Computed values

DFT (r2SCAN) run on interstitial hydrogen near the interfaces of SiO2 with the two polar faces of 4H-SiC (model 3), 4.7 Å into the 4H-SiC from interface 2, the C face, (000-1), of 4H-SiC against SiO2, bonded to 1 C at charge +1, bonded to 3 Si at charge -1 (remark: one site in one model; the same calculation in HSE06 missed its lab check) finished: transition level above valence band of 4H-SiC (+1/-1) = 1.43 eV